Computed values

C6H4CdN4S2 in P21/m, electrons by HSE06 + spin-orbit coupling -> Seebeck coefficient S at T = 900 K and doping concentration 1e+18 cm⁻³ -770 μV/K, Seebeck coefficient S at T = 900 K and doping concentration 1e+19 cm⁻³ -572 μV/K, Seebeck coefficient S at T = 900 K and doping concentration 1e+20 cm⁻³ -373 μV/K, Seebeck coefficient S at T = 900 K and doping concentration 1e+21 cm⁻³ -169 μV/K